Relaxed structures from a DFT study of H2 adsorbed on Ir(111) precovered with 2.5 (Cp) per nm²

They can include metastable forms and reference structures, such as a clean host or a free molecule. Learned potentials proposed many of the starting structures, and made any amorphous part.

A slab (C20H22Ir150), relaxed in rev-vdW-DF2 with the first 100 atoms held:
192
Lattice="13.643 0 0 -6.8215 11.8152 0 0 0 30" pbc="T T F"
Ir 1.364 0.788 6
Ir 4.093 0.788 6
Ir 6.821 0.788 6
Ir 9.55 0.788 6
Ir 12.279 0.788 6
Ir 0 3.151 6
Ir 2.729 3.151 6
Ir 5.457 3.151 6
Ir 8.186 3.151 6
Ir 10.914 3.151 6
Ir -1.364 5.514 6
Ir 1.364 5.514 6
Ir 4.093 5.514 6
Ir 6.822 5.514 6
Ir 9.55 5.514 6
Ir -2.729 7.877 6
Ir 0 7.877 6
Ir 2.729 7.877 6
Ir 5.457 7.877 6
Ir 8.186 7.877 6
Ir -4.093 10.24 6
Ir -1.364 10.24 6
Ir 1.364 10.24 6
Ir 4.093 10.24 6
Ir 6.822 10.24 6
Ir 0 0 8.228
Ir 2.729 0 8.228
Ir 5.457 0 8.228
Ir 8.186 0 8.228
Ir 10.914 0 8.228
Ir -1.364 2.363 8.228
Ir 1.364 2.363 8.228
Ir 4.093 2.363 8.228
Ir 6.822 2.363 8.228
Ir 9.55 2.363 8.228
Ir -2.729 4.726 8.228
Ir 0 4.726 8.228
Ir 2.729 4.726 8.228
Ir 5.457 4.726 8.228
Ir 8.186 4.726 8.228
Ir -4.093 7.089 8.228
Ir -1.364 7.089 8.228
Ir 1.364 7.089 8.228
Ir 4.093 7.089 8.228
Ir 6.821 7.089 8.228
Ir -5.457 9.452 8.228
Ir -2.729 9.452 8.228
Ir 0 9.452 8.228
Ir 2.729 9.452 8.228
Ir 5.457 9.452 8.228
Ir 0 1.575 10.456
Ir 2.729 1.575 10.456
Ir 5.457 1.575 10.456
Ir 8.186 1.575 10.456
Ir 10.914 1.575 10.456
Ir -1.364 3.938 10.456
Ir 1.364 3.938 10.456
Ir 4.093 3.938 10.456
Ir 6.822 3.938 10.456
Ir 9.55 3.938 10.456
Ir -2.729 6.301 10.456
Ir 0 6.301 10.456
Ir 2.729 6.301 10.456
Ir 5.457 6.301 10.456
Ir 8.186 6.301 10.456
Ir -4.093 8.665 10.456
Ir -1.364 8.665 10.456
Ir 1.364 8.665 10.456
Ir 4.093 8.665 10.456
Ir 6.821 8.665 10.456
Ir -5.457 11.027 10.456
Ir -2.729 11.027 10.456
Ir 0 11.027 10.456
Ir 2.729 11.027 10.456
Ir 5.457 11.027 10.456
Ir 1.364 0.788 12.684
Ir 4.093 0.788 12.684
Ir 6.821 0.788 12.684
Ir 9.55 0.788 12.684
Ir 12.279 0.788 12.684
Ir 0 3.151 12.684
Ir 2.729 3.151 12.684
Ir 5.457 3.151 12.684
Ir 8.186 3.151 12.684
Ir 10.914 3.151 12.684
Ir -1.364 5.514 12.684
Ir 1.364 5.514 12.684
Ir 4.093 5.514 12.684
Ir 6.822 5.514 12.684
Ir 9.55 5.514 12.684
Ir -2.729 7.877 12.684
Ir 0 7.877 12.684
Ir 2.729 7.877 12.684
Ir 5.457 7.877 12.684
Ir 8.186 7.877 12.684
Ir -4.093 10.24 12.684
Ir -1.364 10.24 12.684
Ir 1.364 10.24 12.684
Ir 4.093 10.24 12.684
Ir 6.822 10.24 12.684
Ir 0.001 0.019 14.898
Ir 2.728 0.022 14.901
Ir 8.186 0.021 14.917
Ir 10.916 -0.001 14.876
Ir -1.353 2.358 14.914
Ir 1.364 2.366 14.908
Ir 4.081 2.362 14.907
Ir 6.833 2.372 14.915
Ir 9.538 2.374 14.907
Ir -2.731 4.737 14.922
Ir 0.005 4.732 14.913
Ir 2.726 4.732 14.912
Ir 8.186 4.715 14.912
Ir -4.076 7.073 14.905
Ir -1.366 7.087 14.909
Ir 1.365 7.079 14.913
Ir 4.092 7.087 14.912
Ir 6.806 7.072 14.897
Ir -2.712 9.441 14.899
Ir -0.012 9.441 14.905
Ir 2.737 9.443 14.907
Ir 5.441 9.439 14.897
Ir 8.182 9.453 14.898
Ir -1.364 11.814 14.878
Ir 5.475 4.736 14.952
Ir 5.431 1.53 17.049
Ir -1.389 3.917 17.033
Ir 4.097 3.921 17.035
Ir 8.182 6.327 17.047
Ir -4.126 8.682 17.039
Ir 1.359 8.7 17.032
Ir 6.847 8.684 17.041
Ir -5.459 10.992 17.038
Ir 10.925 1.538 17.054
Ir 1.36 3.944 17.14
Ir 9.552 3.927 17.125
Ir 0.006 6.306 17.129
Ir 2.718 6.304 17.136
Ir -2.719 11.032 17.058
Ir -0.013 11.026 17.063
Ir 2.738 11.034 17.062
Ir 5.44 11.035 17.061
Ir 8.188 1.518 17.284
Ir -0.036 1.562 17.277
Ir 2.749 1.559 17.283
Ir 6.797 3.93 17.271
Ir -2.749 6.29 17.269
Ir 5.465 6.308 17.278
Ir -1.366 8.705 17.279
Ir 4.072 8.715 17.27
C 1.35 3.363 19.189
C 9.06 3.635 19.182
C -0.479 6.608 19.181
C 3.215 6.616 19.187
C 0.612 1.079 19.311
C 2.102 1.083 19.313
C 7.488 1.829 19.316
C 8.886 2.153 19.271
C 0.167 2.447 19.272
C 2.538 2.454 19.274
C 6.726 3.108 19.306
C 7.673 4.187 19.265
C -1.851 6.018 19.256
C 4.608 6.071 19.271
C -2.835 7.069 19.308
C 5.552 7.156 19.309
C -0.696 8.087 19.272
C 3.385 8.101 19.264
C -2.106 8.369 19.313
C 4.784 8.431 19.308
H 9.673 1.504 19.66
H -0.786 2.779 19.687
H 3.484 2.794 19.697
H -2.008 5.017 19.659
H 4.801 5.09 19.706
H 7.484 5.176 19.684
H 0.061 8.755 19.685
H 2.604 8.751 19.662
H 5.19 9.343 19.747
H 0.043 0.26 19.751
H 2.674 0.268 19.758
H 7.078 0.922 19.762
H 5.739 3.173 19.767
H 9.815 4.089 19.837
H 1.348 4.24 19.85
H 0.286 6.175 19.837
H 2.464 6.165 19.849
H -3.821 6.97 19.763
H 6.545 7.104 19.758
H -2.541 9.266 19.756
H -5.454 9.462 20.155
H -5.454 9.461 20.911

A slab (C20H22Ir150), relaxed in rev-vdW-DF2 with the first 100 atoms held:
192
Lattice="13.643 0 0 -6.8215 11.8152 0 0 0 30" pbc="T T F"
Ir 1.364 0.788 6
Ir 4.093 0.788 6
Ir 6.821 0.788 6
Ir 9.55 0.788 6
Ir 12.279 0.788 6
Ir 0 3.151 6
Ir 2.729 3.151 6
Ir 5.457 3.151 6
Ir 8.186 3.151 6
Ir 10.914 3.151 6
Ir -1.364 5.514 6
Ir 1.364 5.514 6
Ir 4.093 5.514 6
Ir 6.822 5.514 6
Ir 9.55 5.514 6
Ir -2.729 7.877 6
Ir 0 7.877 6
Ir 2.729 7.877 6
Ir 5.457 7.877 6
Ir 8.186 7.877 6
Ir -4.093 10.24 6
Ir -1.364 10.24 6
Ir 1.364 10.24 6
Ir 4.093 10.24 6
Ir 6.822 10.24 6
Ir 0 0 8.228
Ir 2.729 0 8.228
Ir 5.457 0 8.228
Ir 8.186 0 8.228
Ir 10.914 0 8.228
Ir -1.364 2.363 8.228
Ir 1.364 2.363 8.228
Ir 4.093 2.363 8.228
Ir 6.822 2.363 8.228
Ir 9.55 2.363 8.228
Ir -2.729 4.726 8.228
Ir 0 4.726 8.228
Ir 2.729 4.726 8.228
Ir 5.457 4.726 8.228
Ir 8.186 4.726 8.228
Ir -4.093 7.089 8.228
Ir -1.364 7.089 8.228
Ir 1.364 7.089 8.228
Ir 4.093 7.089 8.228
Ir 6.821 7.089 8.228
Ir -5.457 9.452 8.228
Ir -2.729 9.452 8.228
Ir 0 9.452 8.228
Ir 2.729 9.452 8.228
Ir 5.457 9.452 8.228
Ir 0 1.575 10.456
Ir 2.729 1.575 10.456
Ir 5.457 1.575 10.456
Ir 8.186 1.575 10.456
Ir 10.914 1.575 10.456
Ir -1.364 3.938 10.456
Ir 1.364 3.938 10.456
Ir 4.093 3.938 10.456
Ir 6.822 3.938 10.456
Ir 9.55 3.938 10.456
Ir -2.729 6.301 10.456
Ir 0 6.301 10.456
Ir 2.729 6.301 10.456
Ir 5.457 6.301 10.456
Ir 8.186 6.301 10.456
Ir -4.093 8.665 10.456
Ir -1.364 8.665 10.456
Ir 1.364 8.665 10.456
Ir 4.093 8.665 10.456
Ir 6.821 8.665 10.456
Ir -5.457 11.027 10.456
Ir -2.729 11.027 10.456
Ir 0 11.027 10.456
Ir 2.729 11.027 10.456
Ir 5.457 11.027 10.456
Ir 1.364 0.788 12.684
Ir 4.093 0.788 12.684
Ir 6.821 0.788 12.684
Ir 9.55 0.788 12.684
Ir 12.279 0.788 12.684
Ir 0 3.151 12.684
Ir 2.729 3.151 12.684
Ir 5.457 3.151 12.684
Ir 8.186 3.151 12.684
Ir 10.914 3.151 12.684
Ir -1.364 5.514 12.684
Ir 1.364 5.514 12.684
Ir 4.093 5.514 12.684
Ir 6.822 5.514 12.684
Ir 9.55 5.514 12.684
Ir -2.729 7.877 12.684
Ir 0 7.877 12.684
Ir 2.729 7.877 12.684
Ir 5.457 7.877 12.684
Ir 8.186 7.877 12.684
Ir -4.093 10.24 12.684
Ir -1.364 10.24 12.684
Ir 1.364 10.24 12.684
Ir 4.093 10.24 12.684
Ir 6.822 10.24 12.684
Ir 8.192 0.002 14.908
Ir -1.36 2.366 14.9
Ir 1.373 2.37 14.921
Ir 4.086 2.355 14.892
Ir 6.836 2.362 14.915
Ir 9.538 2.354 14.9
Ir -2.722 4.724 14.893
Ir 0.003 4.728 14.906
Ir 2.714 4.716 14.896
Ir 5.454 4.737 14.897
Ir 8.187 4.744 14.901
Ir -1.348 7.09 14.915
Ir 1.35 7.085 14.903
Ir 4.1 7.074 14.915
Ir 6.823 7.087 14.908
Ir 9.537 7.083 14.917
Ir 5.468 9.45 14.894
Ir -5.458 9.462 14.922
Ir -2.732 9.473 14.908
Ir 0.001 9.458 14.892
Ir 2.734 9.467 14.912
Ir -6.804 11.801 14.914
Ir -4.092 11.809 14.911
Ir -1.365 11.8 14.92
Ir 4.083 11.807 14.904
Ir -0.033 1.552 17.034
Ir 5.463 1.614 17.03
Ir 10.934 1.591 17.043
Ir 6.818 3.923 17.041
Ir 2.732 6.306 17.039
Ir -4.064 8.648 17.038
Ir 1.362 8.654 17.049
Ir 4.078 8.668 17.048
Ir 2.743 1.597 17.126
Ir -1.393 3.925 17.143
Ir 4.084 3.929 17.052
Ir 9.563 3.949 17.055
Ir -2.746 6.311 17.051
Ir -1.353 8.673 17.066
Ir 6.788 8.668 17.143
Ir 0.007 11.013 17.14
Ir 5.459 11.014 17.064
Ir 8.189 1.61 17.271
Ir 1.369 3.933 17.268
Ir -0.018 6.335 17.282
Ir 5.416 6.278 17.262
Ir 8.211 6.297 17.285
Ir -5.487 11.024 17.306
Ir -2.706 11.026 17.267
Ir 2.756 11.004 17.278
C 2.748 1.058 19.181
C -0.894 4.229 19.189
C 6.729 8.054 19.191
C 0.512 11.335 19.192
C 1.575 0.132 19.282
C 3.943 0.166 19.251
C 7.548 1.002 19.267
C 8.958 1.286 19.301
C 0.483 3.652 19.262
C 1.454 4.711 19.312
C -0.692 5.709 19.272
C 6.065 5.753 19.295
C 7.554 5.801 19.308
C 0.715 6.005 19.318
C 5.576 7.105 19.263
C 7.948 7.185 19.279
C -4.779 10.588 19.329
C -3.293 10.607 19.317
C 1.886 10.749 19.277
C 2.865 11.802 19.309
H 4.892 0.531 19.642
H 0.62 0.446 19.708
H 6.798 1.675 19.688
H 9.393 2.186 19.737
H 0.652 2.658 19.672
H 5.516 4.908 19.714
H -1.464 6.364 19.677
H 4.613 7.413 19.676
H 8.889 7.547 19.696
H 2.055 9.75 19.683
H 3.861 11.706 19.743
H 2.759 1.948 19.824
H -1.662 3.786 19.837
H 2.447 4.618 19.755
H 8.148 5.004 19.758
H 1.142 6.904 19.762
H -5.321 9.783 19.816
H -2.709 9.805 19.77
H 6.66 8.927 19.851
H -0.25 10.901 19.85
H -0.64 8.614 20.191
H -0.632 8.6 20.947

A slab (C20H22Ir150), relaxed in rev-vdW-DF2 with the first 100 atoms held:
192
Lattice="13.643 0 0 -6.8215 11.8152 0 0 0 30" pbc="T T F"
Ir 1.364 0.788 6
Ir 4.093 0.788 6
Ir 6.821 0.788 6
Ir 9.55 0.788 6
Ir 12.279 0.788 6
Ir 0 3.151 6
Ir 2.729 3.151 6
Ir 5.457 3.151 6
Ir 8.186 3.151 6
Ir 10.914 3.151 6
Ir -1.364 5.514 6
Ir 1.364 5.514 6
Ir 4.093 5.514 6
Ir 6.822 5.514 6
Ir 9.55 5.514 6
Ir -2.729 7.877 6
Ir 0 7.877 6
Ir 2.729 7.877 6
Ir 5.457 7.877 6
Ir 8.186 7.877 6
Ir -4.093 10.24 6
Ir -1.364 10.24 6
Ir 1.364 10.24 6
Ir 4.093 10.24 6
Ir 6.822 10.24 6
Ir 0 0 8.228
Ir 2.729 0 8.228
Ir 5.457 0 8.228
Ir 8.186 0 8.228
Ir 10.914 0 8.228
Ir -1.364 2.363 8.228
Ir 1.364 2.363 8.228
Ir 4.093 2.363 8.228
Ir 6.822 2.363 8.228
Ir 9.55 2.363 8.228
Ir -2.729 4.726 8.228
Ir 0 4.726 8.228
Ir 2.729 4.726 8.228
Ir 5.457 4.726 8.228
Ir 8.186 4.726 8.228
Ir -4.093 7.089 8.228
Ir -1.364 7.089 8.228
Ir 1.364 7.089 8.228
Ir 4.093 7.089 8.228
Ir 6.821 7.089 8.228
Ir -5.457 9.452 8.228
Ir -2.729 9.452 8.228
Ir 0 9.452 8.228
Ir 2.729 9.452 8.228
Ir 5.457 9.452 8.228
Ir 0 1.575 10.456
Ir 2.729 1.575 10.456
Ir 5.457 1.575 10.456
Ir 8.186 1.575 10.456
Ir 10.914 1.575 10.456
Ir -1.364 3.938 10.456
Ir 1.364 3.938 10.456
Ir 4.093 3.938 10.456
Ir 6.822 3.938 10.456
Ir 9.55 3.938 10.456
Ir -2.729 6.301 10.456
Ir 0 6.301 10.456
Ir 2.729 6.301 10.456
Ir 5.457 6.301 10.456
Ir 8.186 6.301 10.456
Ir -4.093 8.665 10.456
Ir -1.364 8.665 10.456
Ir 1.364 8.665 10.456
Ir 4.093 8.665 10.456
Ir 6.821 8.665 10.456
Ir -5.457 11.027 10.456
Ir -2.729 11.027 10.456
Ir 0 11.027 10.456
Ir 2.729 11.027 10.456
Ir 5.457 11.027 10.456
Ir 1.364 0.788 12.684
Ir 4.093 0.788 12.684
Ir 6.821 0.788 12.684
Ir 9.55 0.788 12.684
Ir 12.279 0.788 12.684
Ir 0 3.151 12.684
Ir 2.729 3.151 12.684
Ir 5.457 3.151 12.684
Ir 8.186 3.151 12.684
Ir 10.914 3.151 12.684
Ir -1.364 5.514 12.684
Ir 1.364 5.514 12.684
Ir 4.093 5.514 12.684
Ir 6.822 5.514 12.684
Ir 9.55 5.514 12.684
Ir -2.729 7.877 12.684
Ir 0 7.877 12.684
Ir 2.729 7.877 12.684
Ir 5.457 7.877 12.684
Ir 8.186 7.877 12.684
Ir -4.093 10.24 12.684
Ir -1.364 10.24 12.684
Ir 1.364 10.24 12.684
Ir 4.093 10.24 12.684
Ir 6.822 10.24 12.684
Ir 0.002 0.019 14.898
Ir 2.727 0.022 14.901
Ir 8.186 0.021 14.917
Ir 10.916 -0.001 14.876
Ir -1.353 2.358 14.914
Ir 1.364 2.366 14.908
Ir 4.081 2.362 14.907
Ir 6.833 2.372 14.915
Ir 9.538 2.374 14.907
Ir -2.731 4.737 14.922
Ir 0.004 4.731 14.913
Ir 2.726 4.732 14.912
Ir 8.186 4.715 14.912
Ir -4.076 7.073 14.905
Ir -1.367 7.087 14.909
Ir 1.365 7.079 14.912
Ir 4.092 7.087 14.912
Ir 6.805 7.072 14.898
Ir -2.712 9.44 14.899
Ir -0.012 9.441 14.905
Ir 2.737 9.443 14.906
Ir 5.441 9.439 14.898
Ir 8.182 9.453 14.899
Ir -1.364 11.814 14.878
Ir 5.475 4.736 14.951
Ir 5.431 1.53 17.049
Ir -1.389 3.917 17.033
Ir 4.097 3.921 17.034
Ir 8.182 6.327 17.047
Ir -4.127 8.682 17.04
Ir 1.359 8.7 17.032
Ir 6.847 8.684 17.042
Ir -5.459 10.991 17.039
Ir 10.925 1.538 17.054
Ir 1.36 3.944 17.139
Ir 9.552 3.927 17.125
Ir 0.006 6.306 17.128
Ir 2.717 6.303 17.135
Ir -2.719 11.033 17.058
Ir -0.013 11.026 17.063
Ir 2.738 11.034 17.062
Ir 5.44 11.035 17.061
Ir 8.189 1.518 17.284
Ir -0.036 1.562 17.276
Ir 2.75 1.559 17.283
Ir 6.798 3.93 17.271
Ir -2.749 6.29 17.268
Ir 5.465 6.308 17.279
Ir -1.366 8.705 17.279
Ir 4.071 8.714 17.27
C 1.35 3.364 19.189
C 9.061 3.635 19.182
C -0.478 6.607 19.18
C 3.212 6.614 19.186
C 0.612 1.081 19.31
C 2.102 1.084 19.312
C 7.488 1.829 19.316
C 8.887 2.153 19.271
C 0.167 2.448 19.271
C 2.538 2.455 19.274
C 6.727 3.108 19.306
C 7.674 4.187 19.265
C -1.85 6.016 19.254
C 4.605 6.069 19.271
C -2.834 7.067 19.306
C 5.549 7.154 19.309
C -0.695 8.086 19.271
C 3.382 8.099 19.264
C -2.105 8.368 19.312
C 4.781 8.429 19.307
H 0.042 0.26 19.748
H 9.674 1.504 19.66
H -0.787 2.78 19.683
H 3.484 2.796 19.697
H -2.007 5.014 19.654
H 4.798 5.088 19.706
H 7.485 5.176 19.684
H 2.6 8.749 19.661
H 0.063 8.753 19.686
H 5.187 9.341 19.746
H 2.674 0.269 19.756
H 7.079 0.922 19.762
H 5.74 3.173 19.767
H 9.817 4.089 19.837
H 1.347 4.241 19.849
H 0.288 6.173 19.835
H 2.461 6.163 19.848
H -3.821 6.967 19.76
H 6.542 7.102 19.757
H -2.54 9.264 19.755
H -0.541 4.025 22.125
H -0.895 4.687 22.119
